Computed values

Calculations on aqueous-phase splitting by the OH⁻ ion of the Ga–N linkage in the [Ga(OH)3–NH2]⁻ cluster representing GaN at high pH (3 further explicit waters, etchant at 1 mol/L, hydrolysis) with ωB97M-V/C-PCM//B3LYP-D4 (remark: this method missed its lab check; the change with temperature is unreliable; continuum solvation is poor at so high a charge; the metal has fewer neighbors than in many solids, so may react far more easily than its film; the metal may hold too few waters; ωB97M-V's barriers on metals are below measured ones) yield a log10 of the pseudo-first-order Eyring rate constant per bond in s⁻¹ at 80 °C and 1 mol/L etchant of 8.2. Calculations on the aqueous cleavage of the Zn-O bond of Zn(OH)(H2O)2-OZn(OH)(H2O)2 (a cluster model of an oxide of In, Ga, Zn or Sn, such as IGZO or ITO) by Cl⁻ (3 further explicit waters, etchant at 1 mol/L, a path on which the metal first binds the new group) with ωB97M-V/C-PCM//B3LYP-D4 (remark: this method missed its lab check; the change with temperature is unreliable; the metal has fewer neighbors than in many solids, so may react far more easily than its film; the metal may hold too few waters; ωB97M-V's barriers on metals are below measured ones; forms with a further bridge, which can be much lower, were left out) yield a log10 of the pseudo-first-order Eyring rate constant per bond in s⁻¹ at 80 °C and 1 mol/L etchant of 8.6. Calculations on H3PO4-promoted Si–N hydrolysis of the silicon nitride model cluster Si(NHSiH3)(OH)2-NHSiH3 in water (3 further explicit waters, etchant at 1 mol/L, associative path) with PBE0-D3(BJ)/SMD//B3LYP-D4 (remark: this method missed its lab check; the change with temperature is unreliable; ωB97M-V's Si-N barriers are far below those from measured etch rates) yield a log10 of the pseudo-first-order Eyring rate constant per bond in s⁻¹ at 80 °C and 1 mol/L etchant of 3.6 and a log10 of the pseudo-first-order Eyring rate constant per bond in s⁻¹ at 160 °C and 1 mol/L etchant of 3.2. Calculations on the aqueous cleavage of the Ge-S bond of Ge(OH)3-SGeH3 (a cluster model of sulfur-passivated germanium) by acid hydrolysis with H3O⁺ (3 further explicit waters, etchant at 1 mol/L, associative path) with r2SCAN-D4/SMD//B3LYP-D4 (remark: this method missed its lab check; the change with temperature is unreliable; probably too high, as the hydronium must stay beside the bond) yield a log10 of the pseudo-first-order Eyring rate constant per bond in s⁻¹ at 80 °C and 1 mol/L etchant of -2.0 and a log10 of the pseudo-first-order Eyring rate constant per bond in s⁻¹ at 160 °C and 1 mol/L etchant of -1.2. Calculations on rupture of the silicon–oxygen bond of the low-k organosilicate model compound Si(OSiH3)(CH3)2-OSiH3 by the F⁻ anion in an aqueous medium (3 further explicit waters, etchant at 1 mol/L, direct path with no adduct) with LC-ωPBE-D3(BJ)/SMD//B3LYP-D4 (remark: this method missed its lab check; the change with temperature is unreliable; a lower path may exist) yield a log10 of the pseudo-first-order Eyring rate constant per bond in s⁻¹ at 80 °C and 1 mol/L etchant of -7.5. With ωB97M-V/C-PCM//B3LYP-D4, we obtain for the aqueous H2O2 etch step on an oxidized Ge nitride surface (cluster Ge(OH)3-NH2, Ge-N bond broken, O-O bond kept) (3 further explicit waters, etchant at 1 mol/L, associative path) (remark: this method missed its lab check; the change with temperature is unreliable) a log10 of the pseudo-first-order Eyring rate constant per bond in s⁻¹ at 80 °C and 1 mol/L etchant of 3.5. With ωB97M-V/C-PCM//B3LYP-D4, we obtain for the aqueous oxidation of the Si-Si bond of SiH(GeH3)2-SiH3 (a cluster model of SiGe) by H2O2 (3 further explicit waters, etchant at 1 mol/L, one-step oxidation) (remark: this method missed its lab check; the change with temperature is unreliable) a log10 of the pseudo-first-order Eyring rate constant per bond in s⁻¹ at 80 °C and 1 mol/L etchant of -10.4. With DLPNO-CCSD(T)/CBS//B3LYP-D4 plus ωB97M-V/SMD solvation, we obtain for the SiH(SiH3)2-H + HO2⁻ reaction (aqueous Si-H oxidation, cluster model of Si) (3 further explicit waters, etchant at 1 mol/L, multistep oxidation) (remark: this method missed its lab check; the change with temperature is unreliable) a log10 of the pseudo-first-order Eyring rate constant per bond in s⁻¹ at 80 °C and 1 mol/L etchant of 1.0. With LC-ωPBE-D3(BJ)/SMD//B3LYP-D4, we obtain for the aqueous cleavage of the Hf-O bond of Hf(OH)2F-OHf(OH)3 (a cluster model of HfO2) by OH⁻ (3 further explicit waters, etchant at 1 mol/L, hydrolysis) (remark: this method missed its lab check; the change with temperature is unreliable; the metal has fewer neighbors than in many solids, so may react far more easily than its film; the metal may hold too few waters; ωB97M-V's barriers on metals are below measured ones; forms with a further bridge, which can be much lower, were left out) a log10 of the pseudo-first-order Eyring rate constant per bond in s⁻¹ at 80 °C and 1 mol/L etchant of 4.2. Calculations on Si-O cleavage by aqueous HF/H3PO4 in a Si(OSiH3)2(OH)-OSiH3 cluster representing SiO2 (3 further explicit waters, etchant at 1 mol/L, its parts already together, associative path) with LC-ωPBE-D3(BJ)/SMD//B3LYP-D4 (remark: this method missed its lab check; the change with temperature is unreliable) yield a log10 of the per-bond transition state theory rate in s⁻¹ at 80 °C with 1 M preformed etchant complex of 1.2 and a log10 of the per-bond transition state theory rate in s⁻¹ at 160 °C with 1 M preformed etchant complex of 1.3. With PBE0-D3(BJ)/SMD//B3LYP-D4, we obtain for the breaking of the Si-O bond in a cluster model of SiO2, Si(OH)F2-OSiH3, on reaction with HF2⁻ in the aqueous phase (1 further explicit water, etchant at 1 mol/L, associative path) (remark: this method missed its lab check; the change with temperature is unreliable; with so few waters the separated reactants lie too high, so the etchant seems too reactive) a log10 of the pseudo-first-order Eyring rate constant per bond in s⁻¹ at 80 °C and 1 mol/L etchant of 6.3. With LC-ωPBE-D3(BJ)/SMD//B3LYP-D4, we obtain for Si–N bond cleavage in Si(OH)3-N(SiH3)2 (a silicon nitride cluster model) by OH⁻ with N(CH3)4⁺ in aqueous solution (3 further explicit waters, etchant at 1 mol/L, its parts already together, associative path) (remark: this method missed its lab check; the change with temperature is unreliable; ωB97M-V's Si-N barriers are far below those from measured etch rates) a log10 of the per-bond transition state theory rate in s⁻¹ at 80 °C with 1 M preformed etchant complex of 2.7. With ωB97M-V/C-PCM//B3LYP-D4, we obtain for the oxidative attack of peracetic acid on the Si–Ge bond of SiF3–GeH3 (a cluster mimicking SiGe) in aqueous medium (3 further explicit waters, etchant at 1 mol/L, multistep oxidation) (remark: this method missed its lab check; the change with temperature is unreliable; ωB97M-V's barriers for Ge and SiGe are far above those from measured etch rates) a log10 of the pseudo-first-order Eyring rate constant per bond in s⁻¹ at 80 °C and 1 mol/L etchant of 2.2. Calculations on the aqueous oxidation of the Si-H bond of Si(SiH3)3-H (a cluster model of silicon) by H2O2 with F⁻ (3 further explicit waters, etchant at 1 mol/L, its parts already together, multistep oxidation) with r2SCAN-D4/SMD//B3LYP-D4 (remark: this method missed its lab check; the change with temperature is unreliable) yield a log10 of the per-bond transition state theory rate in s⁻¹ at 80 °C with 1 M preformed etchant complex of -1.0. With PBE0-D3(BJ)/SMD//B3LYP-D4, we obtain for the aqueous cleavage of the Si-O bond of SiH(OH)2-OSiH3 (a cluster model of hydrogen silsesquioxane) by water (helped by H3PO4) (3 further explicit waters, etchant at 1 mol/L, associative path) (remark: this method missed its lab check; the change with temperature is unreliable) a log10 of the pseudo-first-order Eyring rate constant per bond in s⁻¹ at 80 °C and 1 mol/L etchant of 0.0 and a log10 of the pseudo-first-order Eyring rate constant per bond in s⁻¹ at 160 °C and 1 mol/L etchant of 0.3. Calculations on the reaction of H3O⁺(aq) with the SiO2 model cluster Si(OH)3-OSiH3 that hydrolyzes the Si–O bond (3 further explicit waters, etchant at 1 mol/L, associative path) with ωB97M-V/C-PCM//B3LYP-D4 (remark: this method missed its lab check; the change with temperature is unreliable; probably too high, as the hydronium must stay beside the bond) yield a log10 of the pseudo-first-order Eyring rate constant per bond in s⁻¹ at 80 °C and 1 mol/L etchant of -1.3 and a log10 of the pseudo-first-order Eyring rate constant per bond in s⁻¹ at 160 °C and 1 mol/L etchant of -0.6. Calculations on the aqueous cleavage of the Si-N bond of Si(CH3)2(NH2)-NHSiH3 (a cluster model of SiCN) by H3PO4 (3 further explicit waters, etchant at 1 mol/L, associative path) with r2SCAN-D4/SMD//B3LYP-D4 (remark: this method missed its lab check; the change with temperature is unreliable; ωB97M-V's Si-N barriers are far below those from measured etch rates) yield a log10 of the pseudo-first-order Eyring rate constant per bond in s⁻¹ at 80 °C and 1 mol/L etchant of 8.0 and a log10 of the pseudo-first-order Eyring rate constant per bond in s⁻¹ at 160 °C and 1 mol/L etchant of 8.1. With ωB97M-V/C-PCM//B3LYP-D4, we obtain for the aqueous cleavage of the In-P bond of In(OH)2(H2O)-PH2 (a cluster model of InP) by HBr (3 further explicit waters, etchant at 1 mol/L, its parts already together, a path on which the metal first binds the new group) (remark: this method missed its lab check; the change with temperature is unreliable; a lower path may exist; the metal has fewer neighbors than in many solids, so may react far more easily than its film; the metal may hold too few waters; ωB97M-V's barriers on metals are below measured ones) a log10 of the per-bond transition state theory rate in s⁻¹ at 80 °C with 1 M preformed etchant complex of -7.0. Calculations on Si–Si bond scission by HF2⁻ in water for the silicon model cluster Si(SiH3)3–SiH3 (3 further explicit waters, etchant at 1 mol/L, associative path) with r2SCAN-D4/SMD//B3LYP-D4 (remark: this method missed its lab check; the change with temperature is unreliable) yield a log10 of the pseudo-first-order Eyring rate constant per bond in s⁻¹ at 80 °C and 1 mol/L etchant of -8.7. Calculations on the aqueous oxidation of the Ge-S bond of GeH2(OH)-SGeH3 (a cluster model of GeS2) by Br2 (3 further explicit waters, etchant at 1 mol/L, multistep oxidation) with LC-ωPBE-D3(BJ)/SMD//B3LYP-D4 (remark: this method missed its lab check; the change with temperature is unreliable; the vibrations don't confirm a saddle; B3LYP-D4 and ωB97M-V disagree, so the saddle may be misplaced) yield a log10 of the pseudo-first-order Eyring rate constant per bond in s⁻¹ at 80 °C and 1 mol/L etchant of 5.5. Calculations on HF-promoted Si–N hydrolysis of the silicon nitride model cluster SiF3-NHSiH3 in water (3 further explicit waters, etchant at 1 mol/L, associative path) with r2SCAN-D4/SMD//B3LYP-D4 (remark: this method missed its lab check; the change with temperature is unreliable; another path, with a much lower barrier, may be taken instead; rough, as its top isn't a saddle; ωB97M-V's Si-N barriers are far below those from measured etch rates) yield a log10 of the pseudo-first-order Eyring rate constant per bond in s⁻¹ at 80 °C and 1 mol/L etchant of 7.5. Calculations on the aqueous oxidation of the Si-H bond of Si(OSiH3)3-H (a cluster model of silicon's native oxide) by HOCl (3 further explicit waters, etchant at 1 mol/L, multistep oxidation) with LC-ωPBE-D3(BJ)/SMD//B3LYP-D4 (remark: this method missed its lab check; the change with temperature is unreliable) yield a log10 of the pseudo-first-order Eyring rate constant per bond in s⁻¹ at 80 °C and 1 mol/L etchant of -9.6. With PBE0-D3(BJ)/SMD//B3LYP-D4, we obtain for the wet chemical oxidation of the Ga-Sb bond in GaSb (cluster model GaCl2(H2O)-SbH2) by aqueous Br2 (3 further explicit waters, etchant at 1 mol/L, multistep oxidation) (remark: this method missed its lab check; the change with temperature is unreliable; rough, as its top isn't a saddle; B3LYP-D4 and ωB97M-V disagree, so the saddle may be misplaced; the metal has fewer neighbors than in many solids, so may react far more easily than its film; the metal may hold too few waters; ωB97M-V's barriers on metals are below measured ones) a log10 of the pseudo-first-order Eyring rate constant per bond in s⁻¹ at 80 °C and 1 mol/L etchant of 10.5. Calculations on the aqueous cleavage of the Si-O bond of SiH(OSiH3)2-OSiH3 (a cluster model of hydrogen silsesquioxane) by water (helped by H3PO4) (3 further explicit waters, etchant at 1 mol/L, associative path) with ωB97M-V/C-PCM//B3LYP-D4 (remark: this method missed its lab check; the change with temperature is unreliable) yield a log10 of the pseudo-first-order Eyring rate constant per bond in s⁻¹ at 80 °C and 1 mol/L etchant of -0.8 and a log10 of the pseudo-first-order Eyring rate constant per bond in s⁻¹ at 160 °C and 1 mol/L etchant of -0.3. Calculations on Si–Si bond breaking by NH3 attack on Si(SiH3)F2-SiH3 in water (cluster model for Si) (3 further explicit waters, etchant at 1 mol/L, associative path) with LC-ωPBE-D3(BJ)/SMD//B3LYP-D4 (remark: this method missed its lab check; the change with temperature is unreliable) yield a log10 of the pseudo-first-order Eyring rate constant per bond in s⁻¹ at 80 °C and 1 mol/L etchant of -5.2. Calculations on Si-Si bond cleavage in SiH(OSiH3)2-SiH3 (a cluster model of the native oxide on silicon) by HF2⁻ in aqueous solution (3 further explicit waters, etchant at 1 mol/L, associative path) with r2SCAN-D4/SMD//B3LYP-D4 (remark: this method missed its lab check; the change with temperature is unreliable; rough, as its top isn't a saddle) yield a log10 of the pseudo-first-order Eyring rate constant per bond in s⁻¹ at 80 °C and 1 mol/L etchant of 2.5. Calculations on the aqueous cleavage of the Si-Si bond of SiH(SiH3)(OH)-SiH3 (a cluster model of silicon) by F⁻ (3 further explicit waters, etchant at 1 mol/L, associative path) with ωB97M-V/C-PCM//B3LYP-D4 (remark: this method missed its lab check; the change with temperature is unreliable; rough, as its top isn't a saddle) yield a log10 of the pseudo-first-order Eyring rate constant per bond in s⁻¹ at 80 °C and 1 mol/L etchant of 4.3. Calculations on the Si-N bond-breaking reaction in wet etching of silicon nitride by aqueous F⁻ (cluster model Si(NH2)2(OH)-NH2) (3 further explicit waters, etchant at 1 mol/L, associative path) with PBE0-D3(BJ)/SMD//B3LYP-D4 (remark: this method missed its lab check; the change with temperature is unreliable; ωB97M-V's Si-N barriers are far below those from measured etch rates) yield a log10 of the pseudo-first-order Eyring rate constant per bond in s⁻¹ at 80 °C and 1 mol/L etchant of 2.2. With LC-ωPBE-D3(BJ)/SMD//B3LYP-D4, we obtain for the aqueous cleavage of the Si-O bond of Si(OSiH3)3-OH (a cluster model of SiO2) by HF (3 further explicit waters, etchant at 1 mol/L, associative path) (remark: this method missed its lab check; the change with temperature is unreliable) a log10 of the pseudo-first-order Eyring rate constant per bond in s⁻¹ at 80 °C and 1 mol/L etchant of 1.9. Calculations on the Si-N bond-breaking reaction in wet etching of silicon nitride by aqueous F⁻ (cluster model Si(OH)3-NHSiH3) (3 further explicit waters, etchant at 1 mol/L, associative path) with ωB97M-V/C-PCM//B3LYP-D4 (remark: this method missed its lab check; the change with temperature is unreliable; ωB97M-V's Si-N barriers are far below those from measured etch rates) yield a log10 of the pseudo-first-order Eyring rate constant per bond in s⁻¹ at 80 °C and 1 mol/L etchant of 2.0. With LC-ωPBE-D3(BJ)/SMD//B3LYP-D4, we obtain for HF-induced Ge-H cleavage in GeH(GeH3)2-H (Ge cluster model, aqueous) (no further explicit waters, etchant at 1 mol/L, direct path with no adduct) (remark: this method missed its lab check; the change with temperature is unreliable; ωB97M-V's barriers for Ge and SiGe are far above those from measured etch rates) a log10 of the pseudo-first-order Eyring rate constant per bond in s⁻¹ at 80 °C and 1 mol/L etchant of -14.1. With r2SCAN-D4/SMD//B3LYP-D4, we obtain for the breaking of the In-P bond in a cluster model of InP, In(OH)2(H2O)-PH2, on reaction with HF2⁻ in the aqueous phase (3 further explicit waters, etchant at 1 mol/L, a path on which the metal first binds the new group) (remark: this method missed its lab check; the change with temperature is unreliable; the metal has fewer neighbors than in many solids, so may react far more easily than its film; the metal may hold too few waters; ωB97M-V's barriers on metals are below measured ones) a log10 of the pseudo-first-order Eyring rate constant per bond in s⁻¹ at 80 °C and 1 mol/L etchant of 2.5.